Computed values

| Compound | System | Theory | Remark | Result |
|---|---|---|---|---|
| HF adsorbate on Si(110) with a complete Si–H termination layer | intact molecule, surface coverage 0.80 nm^-2 | r2SCAN+rVV10 | - | net atoms-in-molecules (Bader) charge on the adsorbate -0.04 e; VL shift upon adsorption 0.37 eV |
| OBO(ads) on Ir(111) | - | rev-vdW-DF2 | - | net QTAIM charge on the adsorbate -0.52 e; ΔΦ upon adsorption (1 adsorbate per 1.03 nm²) 0.15 eV; wavenumber of the stiffest harmonic adsorbate mode 1771 1/cm |
| thiophene adsorbed on hydroxylated anatase TiO2(001), with 4.7 terminal OH per nm² | intact molecule, surface coverage 0.78 nm^-2 | r2SCAN+rVV10 | the real surface's reconstruction is left out | net atoms-in-molecules (Bader) charge on the adsorbate 0.05 e; VL shift upon adsorption -0.15 eV |
| benzaldehyde adsorbed on hydroxylated monoclinic ZrO2(-111), with 4.5 bridging OH per nm² | intact molecule, surface coverage 0.75 nm^-2 | r2SCAN+rVV10 | a bond of the surface opens | net atoms-in-molecules (Bader) charge on the adsorbate -0.14 e; VL shift upon adsorption -0.12 eV |
| adsorbed HfF4 on TMS-capped α-cristobalite SiO2(101), 2.4 O-TMS/nm² and 2.4 OH/nm² | intact molecule, surface coverage 0.61 nm^-2 | r2SCAN+rVV10 | distant slab atoms move, so it may depend on the cell's size; one of several forms of this termination | net atoms-in-molecules (Bader) charge on the adsorbate -0.08 e; VL shift upon adsorption 0.40 eV |
| Mo(C6H6)2 adsorbed on β-Si3N4(0001) with 6.0 NH2 and 6.0 NH per nm² | coverage 0.67 per nm², intact | r2SCAN+rVV10 | - | net atoms-in-molecules (Bader) charge on the adsorbate -0.01 e; VL shift upon adsorption 0.00 eV |
| H2Se-adsorbed hydroxylated m-HfO2 (-111) surface, 2.3 bridging and 2.3 terminal OH groups/nm² | intact molecule, surface coverage 0.76 nm^-2 | r2SCAN+rVV10 | at best metastable, as a reacted form is lower in r2SCAN+rVV10 | net atoms-in-molecules (Bader) charge on the adsorbate 0.07 e; VL shift upon adsorption -0.19 eV |
| atomic F adsorbed on bare tetragonal W2N(001), of the β-Mo2N type | surface concentration 0.68E14 cm-2 | r2SCAN+rVV10 | the clean slab may have lower forms; the surface is metastable, as it has a lower form; a bond of the surface opens | net atoms-in-molecules (Bader) charge on the adsorbate -0.70 e; adsorbate-induced work function change 0.16 eV; modulus of the adsorbate's Hirshfeld-projected spin magnetic moment 0.00 μ_B |
| CH3C(O)CHC(CH2)O adsorbate on the Al/Sc-terminated Al3Sc(111) facet | - | rev-vdW-DF2 | - | net QTAIM charge on the adsorbate -1.85 e; ΔΦ upon adsorption (1 adsorbate per 1.16 nm²) -0.73 eV; wavenumber of the stiffest harmonic adsorbate mode 3139 1/cm |
| HfCl4 on fluorinated wurtzite ZnO(0001) (5.6 bridging F/nm²) | intact molecule, surface coverage 0.92 nm^-2 | r2SCAN+rVV10 | the slab has an unscreened polarization field; a bond of the surface opens | net atoms-in-molecules (Bader) charge on the adsorbate 0.09 e; VL shift upon adsorption 1.27 eV |
| Rh(C2H4)2Cp adsorbed on Rh(111) precovered with 5.1 H per nm² | supercell area of 1.57 nm² | rev-vdW-DF2 | - | net QTAIM charge on the adsorbate 0.15 e; change in work function due to adsorption -1.31 eV; wavenumber of the stiffest harmonic adsorbate mode 3112 1/cm |
| CH3CH(CH3)NC(CH3)NC(CH)CH3 adsorbate on the Al/Ni-terminated NiAl(110) facet | - | rev-vdW-DF2 | - | net QTAIM charge on the adsorbate -1.75 e; ΔΦ upon adsorption (1 adsorbate per 1.64 nm²) -0.94 eV; wavenumber of the stiffest harmonic adsorbate mode 3094 1/cm |
| Zr(NMe2)4 adsorbed on fluorinated β-Ga2O3(010), with 2.9 terminal F and 8.7 bridging F per nm² | coverage 0.73 per nm², intact | r2SCAN+rVV10 | the surface is metastable, as it has a lower form; a bond of the surface opens | net atoms-in-molecules (Bader) charge on the adsorbate 0.50 e; VL shift upon adsorption -1.82 eV |
| SiH3SiH2SiH2 on Si-terminated h-MoSi2(10-11) | - | rev-vdW-DF2 | a bond is so stretched that an adsorbate may be little more than its pieces; some starts fell apart, so it may be short-lived | net QTAIM charge on the adsorbate -0.58 e; ΔΦ upon adsorption (1 adsorbate per 1.07 nm²) -0.31 eV; wavenumber of the stiffest harmonic adsorbate mode 2161 1/cm |
| WOCl4 over a complete fcc-hollow H adlayer on Ru(0001) | intact molecule, surface coverage 0.99 nm^-2 | r2SCAN+rVV10 | - | net atoms-in-molecules (Bader) charge on the adsorbate -0.20 e; adsorbate-induced work function change 0.71 eV |
| WHCl4(ads) on W(110) | - | rev-vdW-DF2 | some starts fell apart, so it may be short-lived | net QTAIM charge on the adsorbate -1.30 e; ΔΦ upon adsorption (1 adsorbate per 1.14 nm²) 0.62 eV; wavenumber of the stiffest harmonic adsorbate mode 1484 1/cm |